DFT results

rhombohedral BaHgO2 (space group No. 166) was studied in PBEsol, where its elastic constant C33 equals 140.4 GPa and its elastic constant C44 equals 5.44 GPa.

Within PBE, KBiHf2O6 (space group Pmm2) is found to have a mean electron mass of 1.32 m_e.

Within LDA, orthorhombic MoO3 (space group No. 33) (remark: doubtful) is found to have a hole mass (harmonic mean over directions) of 3.522 m_e.

Within PBEsol, GaSbP6 (space group R3m) (-1% biaxial strain in the (0001) plane) is found to have a lattice constant a of 7.194 Å, a lattice constant c of 9.960 Å, a density of 4.210 g/cm³, a mean distance to the nearest neighbour of 2.309 Å, a shortest distance from Sb to its first shell of neighbours of 2.582 Å and a longest distance from Sb to its first shell of neighbours of 2.799 Å.

tetragonal LiMg (space group No. 123) was studied in PET-MAD-S 1.6 (machine-learned potential) (remark: doubtful), where its bulk modulus equals 26 GPa.

Within PBEsol, ZrO2 (space group C2/m) (on the lattice of TiO2) (remark: doubtful: a control may not isolate what it is meant to, or may not be quite as described) is found to have a mean electron mass of 1.64 m_e.

Within PBEsol, VCo2NiSi2 (space group P21/m) (+0.5% uniaxial strain along [001]) is found to have a longest distance from Co to its first shell of neighbours of 2.758 Å and a mean transverse strain of -0.191 %.

Within PBEsol, NaCl-type HfC is found to have a volume of 12.3 Å³/atom.

Within LAK, monoclinic PtPd2NiSi4 (space group No. 6) (remark: doubtful: it includes the strain energy of another functional's geometry) is found to have an energy of formation of -0.38 eV/atom.

orthorhombic Ta2GeTe (space group No. 44) (+1.5% biaxial strain parallel to (010)) was studied in PBE, where its volume equals 20.1 Å³/atom.

A nanosheet of ordered As2S1.5Se1.5 (in-plane strain: -1%, biaxial) was studied in PBE+D3, where its calculated band gap equals 0.92 eV.

Within PBEsol, trigonal SrLa2Hf3O9 (space group No. 164) is found to have a density of 8.415 g/cm³, a mean distance to the nearest neighbour of 2.189 Å, a lattice constant a of 5.828 Å, a lattice constant c of 7.010 Å and a mean distance from the Hf site to its 6 nearest neighbours of 2.049 Å.